Computed values

With PET-MAD corrected by r2SCAN, we obtain for tetragonal zircon bismuth vanadium tetraoxide (I41/amd) (temperature: 1200) a CTE anisotropy Δα (max − min over a, b and c) between 300 K and 1200 K, from MD using a DFT-corrected force field of 9.1 ppm/K and a magnitude of the mean linear thermal expansion coefficient from 300 to 1200 K of 10.3 ppm/K.